Computed values

Task: estimate the LDA on r²SCAN+rVV10 geometries result for a free-standing (001) slab of polar orthorhombic (Pca21) Hf0.5Zr0.5O2 with 2 cation layers (polar axis c, Hf and Zr in alternate planes, in-plane lattice relaxed, with areas as cut, bare, faces named by its polarization as cut) (remark: not checked against measurements; the film left that phase as it relaxed, and what it became depends on the search).
Answer: excess energy per surface area (mean of both faces, relative to the crystal) 0.986 J/m², energy relative to the bulk monoclinic (P21/c) phase 857.3 meV per cation and vacuum level at the polarization's positive face minus that at its negative face 0.00 eV

Task: estimate the HSE06 on r²SCAN+rVV10 geometries result for a substrate-free ZrO2 film 6 cation layers thick, cut parallel to the (110) plane of the tetragonal P42/nmc crystal (indexed on a 3.6 × 3.6 × 5.2 Å cell, with 1 HCl taken up on each face per 26 Å² cell) (remark: not checked against measurements; the film left that phase as it relaxed, and what it became depends on the search).
Answer: excess energy per surface area (mean of both faces, relative to the crystal and free HCl at 0 K) 0.161 J/m², energy relative to the bulk monoclinic (P21/c) phase and free HCl at 0 K 139.8 meV per cation and energy change from the bare film (per HCl taken up, negative if favorable) -2.680 eV

Task: estimate the r²SCAN on r²SCAN+rVV10 geometries result for a free-standing (111) film of 5 cation layers cut from polar orthorhombic (Pca21) HfO2 (polar axis c, 1×2 cell, with 3 × (OH⁻ added on the positive face and H⁺ added on the negative face) per 90 Å² cell) (remark: not checked against measurements; includes the effect of the field from its faces' net charge).
Answer: excess energy per surface area (mean of both faces, relative to the crystal and free H2O at 0 K) 0.978 J/m², energy relative to the bulk monoclinic (P21/c) phase and free H2O at 0 K 336.0 meV per cation and energy change from the bare film (per pair of charges put on the faces, taking up H2O, negative if favorable) -1.956 eV

Q: What does PBEsol on r²SCAN+rVV10 geometries give for a (0001)-cut slab of B4 (wurtzite, P63mc) ZnO with 10 cationic layers and vacuum on both sides (bare) (remark: not checked against measurements; the relaxation didn't fully converge; unsure, as the film's gap is nearly or fully closed in r2SCAN+rVV10; includes the effect of the field from its faces' net charge)?
A: The excess energy per surface area (mean of both faces, relative to the crystal) is 1.800 J/m² and the energy relative to the bulk wurtzite (P63mc) phase is 203.0 meV per cation.

Task: estimate the r²SCAN+rVV10 result for a free-standing (0001) film of 3 cation layers cut from wurtzite (P63mc) AlN (bare, faces named by its polarization as cut) (remark: not checked against measurements; the film left that phase as it relaxed, and what it became depends on the search).
Answer: excess energy per surface area (mean of both faces, relative to the crystal) 2.052 J/m², energy relative to the bulk wurtzite (P63mc) phase 711.3 meV per cation and vacuum level at the polarization's positive face minus that at its negative face 0.00 eV